First-principles data

| formula | symmetry | system | method | remark | result |
|---|---|---|---|---|---|
| OH-terminated α-cristobalite SiO₂(101) with 4.9 single Si-OH groups per nm² | - | band of the Si-I stretch of I bonded to Si (mixed with the skeletal bend at SiH2 bonded to I and O; one mode per cell) at the reacting site after the step O-H* + SiH2I2 → O-SiH2I* + HI, lateral cell size 1.6 nm² | rev-vdW-DF2 | not checked against measurements; the product may have lower forms; less sure, as it couples to atoms that were held | surface-normal component of the infrared intensity per cell 4.0 km/mol |
| gaseous MoHF | - | name: fluorohydridomolybdenum | r2SCAN-D4//ωB97X-D3(BJ) | not checked against measurements | vertical IP 8.78 eV; AIE 8.70 eV; vertical electron affinity (VEA) 0.54 eV; electron affinity (adiabatic) 1.23 eV |
| PtAl2 | Fm-3m | interstitial O, most stable site, O next to 2 Al and 1 Pt | r²SCAN | - | partial charge on oxygen from Bader analysis -1.50 e; O Bader volume 12.9 Å³ |
| gas-phase dissociative ionization e⁻ + SiH3(OPh) → SiH2(OPh) + H⁺ + 2 e⁻ | - | - | CCSD(T)//ωB97X-D3(BJ) | not checked against measurements | reaction threshold energy from thermochemistry at 0 K 17.55 eV |
| amorphous InGaZnO₄ | - | Zn atom (bonded to 5 O; 3.95 Å from the defect) at interstitial H (charge -1; as a hydroxyl; nearest metals Ga at 2.7 Å, In at 2.8 Å, In at 2.8 Å, Zn at 2.9 Å and In at 2.9 Å) | HSE06 on r2SCAN geometries | such values missed their lab check; a learned potential made the glass; it may ionize in a larger cell; metals trap two of the electrons, and in HSE06 such forms are almost never as stable as charge +1 | nuclear quadrupole coupling constant C_Q of ⁶⁷Zn 20.2 MHz |
| gas-phase dissociative ionization e⁻ + AlMe3(OH2) → AlMe3 + H2O⁺ + 2 e⁻ | - | - | r2SCAN-D4//ωB97X-D3(BJ) | not checked against measurements | reaction threshold energy from thermochemistry at 0 K 13.05 eV |
| amorphous MoO₃ with 4.1 OH/nm² (model of the native oxide on Mo) | - | reaction hexyne → C6H10* (in which its C bonds to the surface's O; hexyne = 3-hexyne), lateral cell area: 1.46 nm² | optB88-vdW//r2SCAN+rVV10 | not checked against measurements; one patch of a glass that a learned potential made; the path was followed in a higher electronic state | reaction energy from the separated reactants to the adsorbed products -1.70 eV |
| Mo(110)-(2×1) with 0.5 ML of O in threefold hollow sites | - | C atom (bonded to H and 2 C) of intact adsorbed hexafluoroacetylacetone (enol), adsorbate coverage of 0.89 per nm² | PBEsol ΔSCF on r2SCAN+rVV10 geometries | not checked against measurements; at best metastable, as a reacted form is lower | core-level C 1s binding-energy shift (relative to C bonded to H and 2 C in gaseous Hhfac, after adding the adsorbate-free surface's work function) -2.36 eV |